* orthorhombic Co2 Cu1 O2 S2 (Imma), -0.5% strain applied along the [001] axis: GGA-PBEsol a-axis lattice constant 5.881 Å, unit-cell edge length b 6.515 Å, lattice parameter c 8.408 Å, ρ 5.723 g/cm³, mean nearest-neighbour distance 2.020 Å, smallest first-neighbour distance of copper 2.081 Å
* trigonal ZrNb2V3N6 (zirconium niobium vanadium nitride) (P3m1), +1% strain applied along the [0001] axis: GGA-PBE a-axis lattice constant 2.917 Å, lattice parameter c 16.24 Å, ρ 7.131 g/cm³, mean nearest-neighbour distance 2.141 Å, smallest first-neighbour distance of nitrogen 2.078 Å, distance from nitrogen to the furthest atom in its first coordination sphere 2.512 Å
* NbSi3C2Ge2 (P3m1), at 6 GPa: rev-vdW-DF2 a-axis lattice constant 2.978 Å, lattice parameter c 14.78 Å, ρ 5.067 g/cm³, mean nearest-neighbour distance 2.118 Å, mean first-shell distance ⟨R⟩ for the Nb site 2.100 Å
* monoclinic N8 Si3 Sn3 (Pm), -1.2% (010) biaxial strain: r²SCAN a-axis lattice constant 8.103 Å, unit-cell edge length b 3.158 Å, lattice parameter c 8.121 Å, ρ 5.042 g/cm³, mean nearest-neighbour distance 1.805 Å, smallest first-neighbour distance of nitrogen 1.705 Å